AgAlSnSe$_{4}$ (I$\bar{4}$, No. 82); DFT-r2SCAN; lowest optical-branch frequency at the BZ center (negative for an imaginary mode) 45.83 1/cm; one-third of the trace of the high-frequency dielectric tensor 6.921; n$_{∞}$ (orientational average) 2.631
CsCl-type RuSi, -1.2% uniaxial strain along [111]; PET-OMAD-S (machine-learned potential); lowest optical-branch frequency at the BZ center (negative for an imaginary mode) 231.4 1/cm
HfNb2Mo3 (P4/mmm); DFT-PBEsol; lowest optical-branch frequency at the BZ center (negative for an imaginary mode) 59.19 1/cm; e-ph resistivity at 300 K (I ∥ ab) 9.895 uOhm cm; phonon resistivity ρ$_{ph}$ parallel to c at T = 300 K 14.53 uOhm cm; electron-phonon coupling parameter 0.538; electron MFP at 300 K 6.584 nm
MAX-phase Ta$_{2}$GaC, -1.2% uniaxial strain along [1-100]; DFT-HSE06; lowest optical-branch frequency at the BZ center (negative for an imaginary mode) 63.72 1/cm
NbV3Ni8 (Immm), +1% biaxial strain in the (001) plane, other dimensions held; CHGNet 0.3.0 (machine-learned potential); lowest optical-branch frequency at the BZ center (negative for an imaginary mode) -77.82 1/cm
FrInO$_{2}$ (I$\bar{4}$2d, No. 122), -2% uniaxial strain along [100]; DFT-r2SCAN; lowest optical-branch frequency at the BZ center (negative for an imaginary mode) 56.79 1/cm; one-third of the trace of the high-frequency dielectric tensor 3.712; n$_{∞}$ (orientational average) 1.927
α-oxygen (O), at 4.5 GPa; sX-LDA; lowest optical-branch frequency at the BZ center (negative for an imaginary mode) 210.1 1/cm
RbKNaTiOF$_{5}$ (Imm2, No. 44); DFT-r2SCAN; lowest optical-branch frequency at the BZ center (negative for an imaginary mode) 53.58 1/cm
MgSiO$_{3}$ ilmenite; r2SCAN+D3(BJ); lowest optical-branch frequency at the BZ center (negative for an imaginary mode) 299.1 1/cm; direction-averaged lattice contribution to the thermal conductivity at 300 K 28.61 W/mK; 300 K lattice thermal conductivity (LTC) transverse to the c axis 31.17 W/mK; direction-averaged lattice contribution to the thermal conductivity at 300 K with every element isotopically pure 29.21 W/mK; vs measured: MgSiO3 (enstatite, Pbca): thermal conductivity = 4.5 W/(m K) (298 K, average of literature measurements, mostly 20-35 C), thermal conductivity = 4.47 W/(m K) (293 K)
Sc$_{2}$C (P$\bar{3}$m1, No. 164), -1% biaxial strain in the (0001) plane; PET-OMat-S (machine-learned potential); lowest optical-branch frequency at the BZ center (negative for an imaginary mode) 200.1 1/cm
Rh$_{2}$Sn$_{3}$Si (Fmm2, No. 42); DFT-PBEsol; lowest optical-branch frequency at the BZ center (negative for an imaginary mode) 42.63 1/cm
MgZn4SeTe4 (R3m), at 4 GPa; DFT-r2SCAN; lowest optical-branch frequency at the BZ center (negative for an imaginary mode) 24.41 1/cm; one-third of the trace of the high-frequency dielectric tensor 6.969; n$_{∞}$ (orientational average) 2.640
Cs$_{2}$KOCl (P4/mmm, No. 123); DFT-PBEsol; lowest optical-branch frequency at the BZ center (negative for an imaginary mode) -48.84 1/cm
CdIn$_{5}$ (P4/mmm, No. 123); DFT-HSE06; lowest optical-branch frequency at the BZ center (negative for an imaginary mode) 25.85 1/cm
VB$_{2}$ (P6$_{3}$/mmc, No. 194); SevenNet-l3i5 (machine-learned potential); lowest optical-branch frequency at the BZ center (negative for an imaginary mode) 111.3 1/cm
NiInCu$_{2}$ (I$\bar{4}$m2, No. 119); DFT-HSE06; lowest optical-branch frequency at the BZ center (negative for an imaginary mode) 123.5 1/cm